| Compound | Symmetry | Case | Method | Remark | Result |
|---|---|---|---|---|---|
| rhombohedral V₃Cr₃Sn₂ | R3̄, rhombohedral | superlattice with a 2 + 2 repeat | DFT-r2SCAN | - | DOS near E_F (about ±0.4 eV) 0.690 states/eV per atom |
| hexagonal AgAuIn₄ | P6̄m2, hexagonal | superlattice with a 1 + 1 repeat | SOGGA | - | DOS near E_F (about ±0.4 eV) 0.356 states/eV per atom |
| TaTiSi4 | F222 | 1 + 1 superlattice | DFT-HSE06 | - | DOS near E_F (about ±0.4 eV) 0.217 states/eV per atom |
| monoclinic Zn₂GaMg | C2/m, monoclinic | - | DFT-HSE06 | - | DOS near E_F (about ±0.4 eV) 0.278 states/eV per atom |
| orthorhombic ZrNbMo₂Ge₂ | Pmn2₁, orthorhombic | - | DFT-r2SCAN | - | DOS near E_F (about ±0.4 eV) 0.582 states/eV per atom |
| tetragonal Li₂RuIrNi₂Ga₂ | P4̄m2, tetragonal | superlattice with a 1 + 1 repeat | vdW-DF2 | - | DOS near E_F (about ±0.4 eV) 0.637 states/eV per atom |
| monoclinic NbMo₅ | C2/m, monoclinic | - | DFT-HSE06 | - | DOS near E_F (about ±0.4 eV) 0.418 states/eV per atom |
| purple plague (AuAl2) | Fm-3m | - | DFT-r2SCAN | - | DOS near E_F (about ±0.4 eV) 0.288 states/eV per atom; G_H 45.48 GPa; Young's modulus (Voigt–Reuss–Hill average) 121.0 GPa; elastic stiffness coefficient c11 161.8 GPa; elastic stiffness coefficient c12 97.84 GPa; elastic stiffness coefficient c44 57.55 GPa |
| tetragonal Fe₃Pd₂Pt₂Ni | I4mm, tetragonal | superlattice with a 1 + 1 repeat | HSE12 | doubtful: the cells may be in different spin or electronic states, so their differences needn't come from the stated change | DOS near E_F (about ±0.4 eV) 0.211 states/eV per atom; spin polarization around the Fermi energy -5.75 %; largest local magnetic moment (spin contribution) 3.713 μ_B |
| CoSi | Pnma | - | DFT (LDA) | - | DOS near E_F (about ±0.4 eV) 0.543 states/eV per atom |
| cubic TaNi₂Al | Fm3̄m, cubic | - | PBEsol+SOC | - | DOS near E_F (about ±0.4 eV) 0.625 states/eV per atom |
| monoclinic Ti₈CoIr | P2₁/m, monoclinic | superlattice with a 2 + 2 repeat | DFT-PBEsol | - | DOS near E_F (about ±0.4 eV) 1.264 states/eV per atom |
| rock-salt VC | - | - | MS2 | - | DOS near E_F (about ±0.4 eV) 0.544 states/eV per atom |
| orthorhombic MnPd₂Si | Cmcm, orthorhombic | - | MGGAC | - | DOS near E_F (about ±0.4 eV) 0.311 states/eV per atom; spin polarization around the Fermi energy -11.11 %; largest local magnetic moment (spin contribution) 4.114 μ_B |
| orthorhombic MgIrRuCoC | Pmmm, orthorhombic | superlattice with a 3 + 3 repeat | HSE03 | - | DOS near E_F (about ±0.4 eV) 0.380 states/eV per atom |
| YNiCuZn | R3m | - | TASK | - | DOS near E_F (about ±0.4 eV) 0.502 states/eV per atom |
| RhPt2 | I4/mmm | - | MS-B86bl | - | DOS near E_F (about ±0.4 eV) 1.586 states/eV per atom |
| orthorhombic ordered Al₀.₅Ga₀.₅ | Amm2, orthorhombic | superlattice with a 1 + 1 repeat | SOGGA | - | DOS near E_F (about ±0.4 eV) 0.390 states/eV per atom |
| rhombohedral Cu₃Ni₃Li₂ | R3̄m, rhombohedral | superlattice with a 1 + 1 repeat | SCAN+rVV10 | - | DOS near E_F (about ±0.4 eV) 0.731 states/eV per atom |
| TaRhCu | I4mm | - | DFT-PBEsol | - | DOS near E_F (about ±0.4 eV) 0.711 states/eV per atom |
| hexagonal BaZrAs₂ | P6₃/mmc, hexagonal | - | DFT-PBEsol | - | DOS near E_F (about ±0.4 eV) 0.233 states/eV per atom |
| Au4AgIn | Cmmm | - | DFT-r2SCAN | - | DOS near E_F (about ±0.4 eV) 0.283 states/eV per atom |
| ZnWN2 | P63mc | - | DFT-r2SCAN | - | DOS near E_F (about ±0.4 eV) 0.040 states/eV per atom |
| orthorhombic WCo | Pmma, orthorhombic | - | LAK | - | DOS near E_F (about ±0.4 eV) 0.813 states/eV per atom |